DFT results

[r2SCAN] rocksalt HfN (space group Fm-3m), dilute-limit W incorporation (remark: it replaces Hf; with a chemical potential of -1.16 eV for the replaced atom): solution energy relative to the elemental solute = 2.55 eV
[DD-RSH-CAM] gamma-Mg2GeO4, Ge on the Mg site (remark: further charges may be stable): (+2/0) level relative to the valence band maximum = 5.42 eV, (+2/0) level's depth below the conduction band minimum = 1.80 eV
[r2SCAN] Mg3HfRh4 (space group P4/mmm), (001)-oriented surface, 2 Rh termination above MgHf: vacuum work function = 4.05 eV
[HSE06] Sr2O(CN2) (space group R-3m), N vacancy (remark: further charges may be stable): (+1/0) level relative to the valence band maximum = 4.03 eV, (+1/0) level's depth below the conduction band minimum = 0.89 eV, (0/−1) level relative to the valence band maximum = 4.52 eV, (0/−1) level's depth below the conduction band minimum = 0.39 eV